{"compound": "amorphous Si3N4 with 4.3×10¹⁴ cm⁻² NH2 and 4.3×10¹⁴ cm⁻² NH", "system": "reaction RuO4 → RuO4* (in which the surface's Si-N bond parts) at a full inhibitor layer of butanoic acid (bound by nPrCOOH + NH2* → C4H7O2* + NH3; 4.3 per nm²), 1.16 nm² periodic slab, gas held at 10 Pa", "method": "transition-state theory on optB88-vdW//r²SCAN+rVV10", "remark": "not checked against measurements; from a constrained structure, not a true saddle; its edge-sharing tetrahedra may be unusually reactive; its electronic state is in doubt; one patch of a glass that a learned potential made; the slab has a lower form; with estimated vibrations", "log k (base 10, k in s⁻¹) for the surface reaction from the adsorbed state at 250 °C": -39.0}
{"compound": "a-Si2N2O with mixed termination (1.7 NH2 + 3.4 OH + 3.4 NH per nm²)", "system": "reaction N-H* + Si3H8 → N-SiH2(SiH3)* + SiH4, 1.18 nm² periodic slab, gas held at 10 Pa", "method": "transition-state theory on HSE06-D3(BJ)//r²SCAN+rVV10", "remark": "r2SCAN+rVV10 missed its lab check on sticking probabilities; its edge-sharing tetrahedra may be unusually reactive; one patch of a glass that a learned potential made; the slab has a lower form; with estimated vibrations", "log k (base 10, k in s⁻¹) for the surface reaction from the adsorbed state at 250 °C": -3.8}
{"compound": "TiN (100), bare", "system": "reaction Mo(NtBu)2(NMe2)2 → Mo(NtBu)2(NMe2)* + NMe2* (Mo(NtBu)2(NMe2)2 = bis(tert-butylimido)bis(dimethylamido)molybdenum) at a full inhibitor layer of trimethoxy(propyl)silane (bound by Si(nPr)(OMe)3 → SiC5H13O2* + CH3O*; 1.7 per nm²), 1.78 nm² periodic slab, gas held at 10 Pa", "method": "transition-state theory on rev-vdW-DF2//r²SCAN+rVV10", "remark": "not checked against measurements; its electronic state is in doubt; with estimated vibrations", "log k (base 10, k in s⁻¹) for the surface reaction from the adsorbed state at 250 °C": -13.5}
{"compound": "bare W(110)", "system": "reaction W-[C2H6Si]* + HfCl4 → W-HfCl3* + [C2H6Si]Cl* at a full inhibitor layer of dichlorodimethylsilane (bound by SiMe2Cl2 → SiC2H6* + 2 Cl*; 2.0 per nm²), 1.48 nm² cell, gas at 10 Pa", "method": "transition-state theory on rev-vdW-DF2//r²SCAN+rVV10", "remark": "not checked against measurements; from a constrained structure, not a true saddle; with estimated vibrations", "log k (base 10, k in s⁻¹) for the surface reaction from the adsorbed state at 250 °C": -9.3}